First-principles data

When the (100) surface plane of CuNiO2 [C2/m] (t_film = 4.8 Å) is calculated with DFT (PBEsol), the net magnetization is 0.3 Bohr magnetons per atom. When the (010) surface plane of Na2CrF4 [P21/c] (t_film = 18.7 Å) is calculated with r2SCAN+rVV10, the net magnetization is 0.6 Bohr magnetons per atom.